DFT results

* oxygen-vacancy–nitrogen complex near the interface of an amorphous HfO2 film on amorphous In3GaZn2O8, 6.4 Å deep in a-In3GaZn2O8, measured from interface 1: HSE06 (remark: one site in one model) net spin polarization N↑ − N↓ in charge state 0 1 Bohr magnetons, d_min of the N atom (bond to Ga, q = 0) 1.881 angstrom, IAO atomic charge of N for the defect in charge state 0 -0.70 e, Hirshfeld spin moment of the N atom carrying the most spin, charge state 0 0.76 Bohr magnetons
* bare (110)-oriented tungsten surface, surface W atom (bonded to 10 W, and to C of the adsorbate; level with the adsorbate-free surface's top heavy atom; one of 2 alike) beside reacted HfCp2Me2 (split into C10H10Hf (on W) and 2 × CH3 (on W)), areal coverage of 0.88 per square nanometer: RPBE ΔSCF on r²SCAN+rVV10 geometries (remark: its lab check passed, but had no case like this; other products may be lower) BE(W 4f7/2) relative to the Fermi edge with single-line experimental calibration 31.16 eV, W 4f7/2 relative binding energy (substrate line set to zero) -0.23 eV
* gas-phase reaction Bi(NMe2) → Bi + NMe2: a collision-limit estimate on PBE0-D3(BJ) (remark: not checked against measurements; a ground state's spin is unsure) log10(k∞,max/s⁻¹) at 200 °C 0.4, log10(k∞,max/s⁻¹) at 300 °C 3.1, log10(k∞,max/s⁻¹) at 400 °C 4.9
* gas-phase dissociative ionization e⁻ + MeNO2 → CH2NO2⁺ (rearranged) + H + 2 e⁻, parent molecule: nitromethane: PBE0-D3(BJ)//ωB97X-D3(BJ) 0 K thermochemical threshold energy 13.41 eV
* Cl_S defect in a free-standing 1T-PtS2 monolayer: rev-vdW-DF2 (remark: not checked against measurements) zero-charge formation energy from gaseous Cl2 and α-S 0.51 eV
* H-terminated Si(100)-(2×1) (one H per dimer atom), band of the rock of CH3 bonded to C (mixed with the rock of CH2 bonded to two C; rock of CH2 bonded to C and Si; the lower in wavenumber of 2 such; one mode per cell) at the reacting site after the step Si-H* + Si(nPr)(OMe)3 → Si-Si(nPr)(OMe)2* + MeOH, 1.2 nm² supercell: rev-vdW-DF2 (remark: not checked against measurements; the product may have lower forms) out-of-plane IR intensity per cell 17 km/mol
* hydroxylated monoclinic ZrO2(-111), with 4.5 bridging OH per nm², surface O atom (bonded to Zr, and to Hf of the adsorbate; accepting an H bond from O; 0.4 Å above the adsorbate-free surface's top heavy atom) beside the adsorbed product of the step O-H* + Hf(NEtMe)4 → O-Hf(NEtMe)3* + HNEtMe, coverage 0.75 per nm²: HSE06 ΔSCF on r²SCAN+rVV10 geometries (remark: its lab check passed, but had no case like this; the product may have lower forms) O 1s XPS binding energy referred to the vacuum level of the surface before adsorption and calibrated to a single measured peak 534.37 eV, O 1s relative binding energy (substrate line set to zero) -0.26 eV
* ionizing electron–N(OH) collision yielding OH⁺ + N + 2e in the gas phase: PBE0-D3(BJ)//ωB97X-D3(BJ) (remark: not checked against measurements) 0 K thermochemical threshold energy 16.22 eV
* the reaction SiH2F2* → SiHF2* + H* on Si-terminated hexagonal MoSi2(10-11): harmonic transition-state theory on r²SCAN+rVV10//rev-vdW-DF2 (remark: the same calculation in rev-vdW-DF2 missed its lab check on barriers; the surface itself rearranges; a pose with a barely broken bond is lower; the saddle is mainly another motion than the bond's breaking) common logarithm of the rate constant of the back reaction in s⁻¹ per site, at 300 °C and unit coverages 2.2
* amorphous Si3N4 slab terminated by NH2 (4.3 nm⁻²) and NH (4.3 nm⁻²), surface N atom (bonded to H and Si, and to O of the adsorbate; 0.6 Å below the adsorbate-free surface's top heavy atom) beside adsorbed atomic O, areal coverage of 0.86 per square nanometer: r²SCAN+rVV10 (remark: one small patch, and a learned potential made the glass; the surface is metastable, as it has a lower form; a bond of the surface opens) d_N-H 1.02 angstrom, d_N-Si 1.76 angstrom, distance from surface N to the bonded O atom of the adsorbate 1.48 angstrom
* amorphous phase of In-Ga-Zn-O with 2:1:3 cation stoichiometry, O atom (bonded to 3 In and 1 Zn; 3.16 Å from the defect) at an O vacancy holding one H (charge +1; as H on metal; the missing O was bonded to 1 In and 2 Zn; nearest metals Zn at 2.0 Å, Zn at 2.2 Å, In at 2.5 Å, Zn at 3.0 Å and In at 3.1 Å): LAK on r²SCAN geometries (remark: such values missed their lab check; a learned potential made the glass) electric quadrupole coupling constant C_Q of the O-17 nucleus 4.32 MHz
* a single Rh adatom at a B step (with a triangular microfacet), with Mn in every second site of its edge, of Rh(111): transition-state theory on r²SCAN+rVV10 with PBEsol's prefactor (remark: this method missed its lab check on barriers; the adatom is metastable, as it's lower once it enters or rearranges the surface; the added element's arrangement is assumed) hop frequency per pathway for crossing the descending step at 25 °C 1.8e-05 s⁻¹, hop frequency per pathway for crossing the descending step at 100 °C 0.049 s⁻¹, hop frequency per pathway for crossing the descending step at 250 °C 400 s⁻¹, hop frequency per pathway for crossing the descending step at 400 °C 59000 s⁻¹
* overlayer of NH2 on Si-terminated Mo3Si(110), 1.35 nm² surface supercell: r²SCAN+rVV10//rev-vdW-DF2 (remark: not checked against measurements; the surface itself rearranges; at best metastable in rev-vdW-DF2) adsorbate formation energy averaged over the layer, 15.5 nm⁻², with chemical potentials set by NH3(g) and H2(g) -0.07 eV
* polar orthorhombic (Pca21) ZrO2 with Ba on 9.38% of the cation sites and compensating vacancies on 4.69% of the O sites, stress-free, one quasi-random Zr29Ba3O61 cell, single domain, axis 1 the long one and 3 along the polarization as counted from fluorite: PBEsol (remark: not checked against measurements; the polar phase is strongly distorted) stiffness matrix element C44 67 GPa, stiffness matrix element C55 46 GPa, stiffness matrix element C66 55 GPa
* the reaction SiCl* + H* → HCl* + Si* on Si-terminated CoSi2(111): harmonic transition-state theory on rev-vdW-DF2 (remark: this method missed its lab check on barriers) log10 of the forward reaction rate per site in s⁻¹ at unit coverages and 200 °C -4.0, log10 of the forward reaction rate per site in s⁻¹ at unit coverages and 300 °C -0.9, log10 of the forward reaction rate per site in s⁻¹ at unit coverages and 400 °C 1.4, common logarithm of the rate constant of the back reaction in s⁻¹ per site, at 300 °C and unit coverages 8.9
* amorphous Al2O3 with 7.2 OH/nm², reaction O-H* + MoO2Cl2 → O-MoO2Cl* + HCl at a full inhibitor layer of pyrrole (bound by pyrrole + OH* → C4H4N* + H2O; 2.7 per nm²), less one molecule per cell,, 1.11 nm² surface unit cell: optB88-vdW//r²SCAN+rVV10 (remark: not checked against measurements; one patch of a glass that a learned potential made; the slab has a lower form) ΔE, separated reactants → adsorbed products -0.75 eV, energy of the separated products relative to the separated reactants -0.18 eV
* free-standing (001) slab of polar orthorhombic (Pca21) HfO2 with 6 cation layers, P along c, 1 Cl⁻ added to the P+ surface and 1 H⁺ to the P− surface per 26 Å²: PBEsol on r²SCAN+rVV10 geometries (remark: not checked against measurements; sensitive to the arrangement of H) vacuum-level shift on going from the negatively to the positively polarised face 0.39 eV
* gas-phase reaction PH2(OSiMe3) → PH + SiMe3(OH): transition-state theory on ωB97M(2)//PBE0-D3(BJ) (remark: not checked against measurements; the products need a change of spin) log10[k∞(200 °C)/s⁻¹] -16.8, log10[k∞(300 °C)/s⁻¹] -11.5, log10[k∞(400 °C)/s⁻¹] -7.7
* amorphous InGaZnO4, O atom (of a hydroxyl; neighbours Ga at 2.02 Å (which has 6 O), In at 2.23 Å (5 O), In at 2.48 Å (5 O); H at 0.981 Å; 0.98 Å from the defect) at interstitial H (charge +1; as a hydroxyl; nearest metals In at 2.3 Å, Ga at 2.4 Å, In at 2.5 Å, Ga at 2.6 Å and Ga at 2.9 Å): r²SCAN ΔSCF (remark: a learned potential made the glass; without the cell's charged background, about 0.2 eV higher per unit of positive charge) O 1s binding energy relative to the average for oxygen in the defect-free film 1.30 eV
* gaseous CaH2, name: calcium dihydride: ωB97X-D3(BJ) Ca(center)–H(ligand) distance 2.053 angstrom, bond angle ∠(H–Ca–H) 179 degrees
* zinc-blende indium monoarsenide, C on the In site, net charge +1 e: HSE06 (remark: from a small supercell, whose images affect the defect strongly) onsite force constant Φii of the carbon atom along any direction 10.7 eV/Å²
* antiperovskite Sc3InN, at the r2SCAN equilibrium geometry: r2SCAN Fermi velocity averaged over the Fermi surface 3.56 ×10⁵ m/s
* an isolated pair of neutral C and Ru atoms, lowest electronic state found, head-on collision, by centre-of-mass energy: scalar-relativistic LDA (remark: not checked against measurements) minimum internuclear distance at a collision energy of 1000 eV 0.4021 angstrom, minimum internuclear distance at a collision energy of 3000 eV 0.2595 angstrom
* amorphous In-Ga-Zn oxide (In:Ga:Zn = 1:3:2), Zn atom (bonded to 4 O; to 5 O without the defect; 1.72 Å from the defect) at an O vacancy (charge +2; the missing O was bonded to 1 In, 1 Ga and 1 Zn; nearest metals Zn at 1.7 Å, Ga at 2.0 Å, In at 2.3 Å, Ga at 2.6 Å and Ga at 2.8 Å): LAK on r²SCAN geometries (remark: such values missed their lab check; a learned potential made the glass) ⁶⁷Zn NQCC (C_Q) -18.2 MHz
* B2 ruthenium monoaluminide: r²SCAN (VASP) (remark: not checked against measurements) spin-summed Fermi surface area 54.8 Å⁻², Fermi velocity averaged over the Fermi surface 7.31 ×10⁵ m/s, density of states at the Fermi level 0.777 states/(eV atom)
* surface reaction cyclo[CH2CH2CH2CH2CH2](ads) → cyclo[CH2CH2CH2CH2CH](ads) + H(ads) on NiAl(110) with mixed Al/Ni termination: harmonic transition-state theory on r²SCAN+rVV10//rev-vdW-DF2 (remark: the same calculation in rev-vdW-DF2 missed its lab check on barriers) log10 of the rate constant of the forward reaction in s⁻¹ at 200 °C 0.3, log10 of the rate constant of the forward reaction in s⁻¹ at 300 °C 2.3, log10 of the rate constant of the forward reaction in s⁻¹ at 400 °C 3.8, common logarithm of the rate constant of the back reaction in s⁻¹ per site, at 300 °C and unit coverages 7.7, log10 of the reaction probability per incident gas molecule at 300 °C -9.8
* Ge(100)-2×1 saturated with one OH and one H per dimer (OH groups aligned on one side of the row), band of the symmetric C-H stretch of CH3 bonded to Si (3 modes per cell) at the reacting site after the step O-H* + SiMe3(NMe2) → O-SiMe3* + HNMe2, 1.3 nm² supercell: PBEsol (remark: the product may have lower forms) avg. bond length (stretching bonds) 1.104 angstrom
* isolated B⁰–Ar⁰ atom pair, lowest state found, referenced to the free atoms: scalar-relativistic MP2 (remark: not checked against measurements) interatomic potential energy U(r) at r = 0.7 Å 114.9 eV, interatomic potential energy U(r) at r = 0.8 Å 73.70 eV, interatomic potential energy U(r) at r = 0.9 Å 46.39 eV, interatomic potential energy U(r) at r = 1 Å 29.13 eV, interatomic potential energy U(r) at r = 1.1 Å 18.48 eV, interatomic potential energy U(r) at r = 1.2 Å 11.96 eV
* bare (100)-oriented copper surface, ordered monolayer of the carboxylic acid C3H6O2 (R-COOH → RCOO* + ½ H2, R = ethyl), 2-molecule cell, 4.51 molecules/nm²: rev-vdW-DF2 avg. no. of bonds to substrate 2.5 per molecule, avg. bond length, adsorbate O to substrate Cu 2.04 angstrom
* As1 Ge1 Se1 (Pnna, #52), S on the Se site: DD-RSH-CAM (remark: this charge state isn't settled) shortest S–Ge bond length, q = 0 2.23 angstrom, magnitude of the S displacement from its lattice site for defect charge 0 0.15 angstrom, shortest S–Ge bond length, q = -2 2.24 angstrom, magnitude of the S displacement from its lattice site for defect charge -2 0.23 angstrom
* post-reactive complex for RhCl(PF3)2 + Si2H6 → RhH(PF3)2 + SiH3SiH2Cl (ligand exchange, gas phase), S = 0: ωB97M-V//ωB97X-D3(BJ) (remark: not checked against measurements) enthalpy change from the free reactants at 298 K -145.9 kJ/mol
* interstitial H atom near the interface of a SiO2 layer on Si(110), 5.2 Å from interface 2 in a-SiO2, bonded to 1 O for q = +1 and to 1 Si for q = -1: HSE06 (remark: one site in one model; this method missed its lab check) A_iso(1H) of the atom with the highest spin population, q = 0 1460.6 MHz